DFT results

PBEsol predicts that ordered W0.5Mo0.5Ru3 [P-3m1, #164] has an elastic stiffness c33 of 640.0 GPa, an elastic stiffness c44 of 187.0 GPa, a Poisson's ratio (Hill) of 0.265, a longitudinal wave velocity of the polycrystalline aggregate of 6.628 km s⁻¹, a polycrystalline transverse sound velocity of 3.750 km s⁻¹ and a Debye temperature from elastic constants of 517.3 K.